DFT results

crystal & space group & case & method & remark & result \\
\hline
hexagonal molybdenum monophosphide (MoP) & #187 & freestanding 1.13-nm-thick (11-20)-oriented thin film, slab of 7 atomic layers, ordered H adlayer (5.6 atoms/nm²) on the top surface & DFT-r2SCAN & this method missed its lab check on elements' work functions; magnetic here, unlike the bulk, perhaps spuriously & average work function of the top and bottom surfaces 4.71 eV \\
aqueous cleavage of the Ge-O bond of Ge(GeH3)(OH)2-OGeH3 (a cluster model of germanium's native oxide) by water & - & model with 3 extra explicit waters, reacting associatively in pure water & ωB97M-V/SMD//B3LYP-D4 & this method missed its lab check; in ωB97M-V/SMD it lies below a neighboring minimum, so is no barrier from that side & G(TS2) − G(separated reactants) for the Ge–O bond-breaking step at 25 °C 36.1 kJ/mol \\